First-principles data

Y3ZrO6 [R-3]
functional: r2SCAN meta-GGA
bulk modulus: 153 GPa

Sc4N [C2/c]
functional: r2SCAN meta-GGA
bulk modulus: 77 GPa

MgMn2F6 [R-3]
functional: r2SCAN+U
bulk modulus: 19 GPa

Ag5Zn7 [C2/m]
functional: r2SCAN meta-GGA
bulk modulus: 101 GPa

HgAl2Se4 [Fd-3m]
functional: r2SCAN meta-GGA
bulk modulus: 71 GPa
lab value: HgAl2Se4 (defect chalcopyrite, I-4): bulk modulus 66 GPa

HfTi4Zn5 [P4/mmm]
functional: r2SCAN meta-GGA
bulk modulus: 118 GPa

MgCrRh6 [P4/mmm]
functional: r2SCAN meta-GGA
bulk modulus: 215 GPa

BaCu2BS4 [I-42m]
functional: r2SCAN meta-GGA
bulk modulus: 74 GPa

Zr2Co5GaB2 [P4/mbm]
functional: r2SCAN meta-GGA
bulk modulus: 195 GPa

ilmenite-type sodium niobium oxide [R-3]
functional: r2SCAN meta-GGA
bulk modulus: 87 GPa
lab value: NaNbO3 (Pbcm): bulk modulus 157.5 GPa (298 K)

AgPdO2 [C2/m]
functional: r2SCAN meta-GGA
bulk modulus: 81 GPa

Y2Cu2Ge3 [Cmcm]
functional: r2SCAN meta-GGA
bulk modulus: 102 GPa

Ag2HfTeO6 [Fm-3m]
functional: r2SCAN meta-GGA
bulk modulus: 193 GPa

Ca2In3 [Fdd2]
functional: r2SCAN meta-GGA
bulk modulus: 40 GPa

Mn2O(PO4) [Pnma]
functional: r2SCAN+U
bulk modulus: 110 GPa

CuAl [Cm]
functional: r2SCAN meta-GGA
bulk modulus: 130 GPa